Calculated properties

crystal  space group  case  theory  CBM effective mass [m_e]  experimental value
CH4N2Te  Pnma  -  HSE06+D3  1.17  -
Mg4CdHgTe6  P1  -  BLYP+D3  0.15  -
rutile stannic oxide  P42/mnm  -2.25% biaxial strain in the (100) plane  PBEsol  0.21  unstrained SnO2 (rutile, P42/mnm): electron mass 0.24 m_e
Te4As3PO2  Cm  -  HSE06+D3(BJ)  0.24  -